First-principles data

At the r²SCAN+U level, the (02-21) surface of Ca3NiMnO6 [R-3c] (ending in O over CaNiO (out of CaNiO2) and O, from the bulk band edges) shows an E_vac − E_VBM of 5.61 eV.